{"compound": "clean W(110) surface", "system": "surface W atom (bonded to 10 W, and to N of the adsorbate; level with the adsorbate-free surface's top heavy atom; one of 4 alike) beside reacted NO (split into N (on W) and O (on W)), adsorbate coverage of 0.88 per nm²", "method": "r²SCAN on r²SCAN+rVV10 geometries", "remark": "other products may be lower", "Bader charge on W in the ground state [e]": 0.42, "Bader charge on core-ionised W, counting the hole's positive charge [e]": -0.16}